DFT results

[r²SCAN with spin-orbit coupling in second variation] monoclinic MnTcI2Cl4 in C2: MAE per unit volume K from r2SCAN = 0.11 MJ/m³, r2SCAN MAE per magnetic atom = 0.080 meV, r2SCAN m_orb at the site with the largest local moment = 0.006 Bohr magnetons
[r²SCAN with spin-orbit coupling in second variation] Mg2Cu3Si-type Mn2Co3Ge: MAE per unit volume K from r2SCAN = -0.02 MJ/m³, r2SCAN MAE per magnetic atom = -0.002 meV, r2SCAN m_orb at the site with the largest local moment = 0.010 Bohr magnetons
[r²SCAN with spin-orbit coupling in second variation] monoclinic VWCl5 in Cm: MAE per unit volume K from r2SCAN = 1.58 MJ/m³, r2SCAN MAE per magnetic atom = 0.846 meV, r2SCAN m_orb at the site with the largest local moment = -0.031 Bohr magnetons
[r²SCAN with spin-orbit coupling in second variation] hexagonal Mn2BiSb in P-6m2: MAE per unit volume K from r2SCAN = 2.47 MJ/m³, r2SCAN MAE per magnetic atom = 0.711 meV, r2SCAN m_orb at the site with the largest local moment = 0.042 Bohr magnetons
[r²SCAN with spin-orbit coupling in second variation] trigonal TaMnSb2 in P-3m1: MAE per unit volume K from r2SCAN = -7.37 MJ/m³, r2SCAN MAE per magnetic atom = -4.016 meV, r2SCAN m_orb at the site with the largest local moment = 0.065 Bohr magnetons
[r²SCAN with spin-orbit coupling in second variation] La2Fe2Co12Zn3 in R3m: MAE per unit volume K from r2SCAN = -0.12 MJ/m³, r2SCAN MAE per magnetic atom = -0.014 meV, r2SCAN m_orb at the site with the largest local moment = 0.055 Bohr magnetons
[r²SCAN with spin-orbit coupling in second variation] hexagonal TiCoNi2 in P63/mmc: MAE per unit volume K from r2SCAN = 0.22 MJ/m³, r2SCAN MAE per magnetic atom = 0.063 meV, r2SCAN m_orb at the site with the largest local moment = 0.039 Bohr magnetons
[r²SCAN with spin-orbit coupling in second variation] pyrophanite (manganese metatitanate): MAE per unit volume K from r2SCAN = 0.08 MJ/m³, r2SCAN MAE per magnetic atom = 0.028 meV, r2SCAN m_orb at the site with the largest local moment = -0.002 Bohr magnetons